Simulation summary

optB88-vdW//rev-vdW-DF2 run on AlBrI2 at Al-terminated ZrAl3(110) (D0₂₃ phase) (remark: the same calculation in rev-vdW-DF2 missed its lab check on binding energies; some starts fell apart, so it may be short-lived) finished: free energy of adsorption with harmonic vibrational contributions at 200 °C and 10 Pa = -1.15 eV, free energy of adsorption with harmonic vibrational contributions at 300 °C and 10 Pa = -0.88 eV, free energy of adsorption with harmonic vibrational contributions at 400 °C and 10 Pa = -0.61 eV
RPBE//rev-vdW-DF2 run on CH3I on Al-terminated NiAl(100) (remark: the same calculation in rev-vdW-DF2 missed its lab check on binding energies) finished: free energy of adsorption with harmonic vibrational contributions at 200 °C and 10 Pa = 0.87 eV, free energy of adsorption with harmonic vibrational contributions at 300 °C and 10 Pa = 1.08 eV, free energy of adsorption with harmonic vibrational contributions at 400 °C and 10 Pa = 1.29 eV